Simulation summary

r²SCAN-D4//ωB97X-D3(BJ) run on reaction MoO2Br2(g) + SiH2Cl2(g) → MoO2(SiHCl2)Br(g) + HBr(g) (remark: not checked against measurements) finished: activation enthalpy at 298 K relative to the separated reactants on the singlet surface = 158.1 kJ mol⁻¹
r²SCAN ΔSCF run on rhombohedral LaAlO3 (space group R-3c), oxygen–lanthanum divacancy (v_O–v_La), charge -1, atom: O with 2 Al at 1.86 Å and 3 La at 2.54 to 2.65 Å, 2.7 Å from the defect (remark: such values missed their lab check) finished: O 1s core-level shift relative to the perfect crystal = -0.33 eV, initial-state contribution to the O 1s core-level shift relative to the perfect crystal = -0.43 eV, screening contribution to the O 1s binding-energy shift with respect to the pristine crystal = 0.10 eV
PBEsol run on α-Al2O3 (space group R-3c), Si substitutional on Al (Si_Al), in the q = -1 charge state (remark: rough, as a distortion around the defect is nearly unstable) finished: Si self-force constant along the softest principal axis = 6.8 eV/Å², middle eigenvalue of the on-site force-constant matrix of Si = 8.2 eV/Å², on-site spring constant k_max of silicon in the direction of greatest stiffness = 9.0 eV/Å²
PBEsol (partly with r²SCAN force constants) + T-matrix and Boltzmann transport run on beta-Si3N4 (space group P63/m), vacancy on Si's site, BTE-RTA, T = 300 K, q = -4, n_def = 1e20 cm⁻³, carrier-phonon scattering not included (remark: the same calculation in r2SCAN missed its lab check on dopants that give free carriers; the defect's scattering is probably a little low; this method makes the pure crystal's conductivity far too high; a lower structure may have been missed; this charge state may not be the stable one) finished: frequency at which the cumulative κ_L reaches 50% of its total = 2.7 THz, phonon mean-free-path threshold below which 50% of heat conduction occurs = 320 nm
r²SCAN-D4//ωB97X-D3(BJ) run on gas-phase ion-pair formation e⁻ + nHexNH2 → CH3CH2CH2CH2CH2⁻ + CH2NH2⁺ + e⁻, parent molecule: hexylamine (remark: not checked against measurements) finished: minimum energy thermochemically required for the reaction at 0 K = 9.72 eV
ωB97X-D3(BJ) run on gaseous TaI5⁻, doublet, anion of: tantalum pentaiodide finished: zero-point energy correction = 0.083 eV, lowest harmonic wavenumber ν̃_min = 21 1/cm, maximum harmonic wavenumber ν̃_max = 222 1/cm
LDA run on Fm3̄m Ga0.75Sc0.25N with oxygen on 12.5% of its anion sites and charge-compensating vacancies on 4.17% of its cation sites, stress-free, Ga34Sc12N42O6 SQS supercell, one configuration (remark: the same calculation in r2SCAN+rVV10 missed its lab check) finished: energy above the wurtzite phase = 356.4 meV per formula unit
r2SCAN run on diamond cubic Si, substitutional Sb atom (Sb_Si), in the q = +1 charge state (remark: such values missed their lab check; one k-point can split like atoms by about 0.3 eV; the frozen core may make Si's shifts 10 to 20% too large) finished: initial-state Si 2p core-level binding-energy shift relative to the perfect crystal, averaged over 4 atoms 2.6 Å from the defect center = 0.64 eV, initial-state Si 2p core-level binding-energy shift relative to the perfect crystal, averaged over 12 atoms 3.9 Å from the defect center = 0.32 eV